With PBEsol, we obtain for tetragonal Sr2Au2Bi (space group No. 127) a volume per atom of 27.6 Å3/atom. Calculations on monoclinic Li2HgSiS2Se2 (space group No. 5) with r²SCAN yield a volume per atom of 22.6 Å3/atom. Calculations on hexagonal ScPd6Pb2 (space group No. 189) with PBEsol yield a volume per atom of 17.2 Å3/atom. Calculations on hexagonal MoCoGe (space group No. 194) (at 6 GPa) with r²SCAN yield a volume per atom of 12.8 Å3/atom. Calculations on Ba2SnSb2 (space group Immm) with r²SCAN yield a volume per atom of 36.4 Å3/atom. With PET-OMat-S (machine-learned potential), we obtain for rhombohedral K3Ag3SbAs (space group No. 160) a volume per atom of 30.7 Å3/atom. Calculations on trigonal Co2Al3 (space group No. 164) (-1% biaxial strain in the (11-20) plane) with PBEsol yield a volume per atom of 13.1 Å3/atom. With rev-vdW-DF2, we obtain for AuSbS2 (space group Pnma) a volume per atom of 23.5 Å3/atom.